Compound  Symmetry  Functional  Plasma frequency ω_p [eV]  v_F,rms [×10⁵ m/s]  λ × ρ_0 [×10⁻¹⁶ Ω m²]  ħω_p,min [eV]  ω_p,max [eV]  ρλ along the most favorable axis [×10⁻¹⁶ Ω m²]
NaPu4Br10  I4/m  r2SCAN+U  0.32  0.35  184  0.32  0.33  177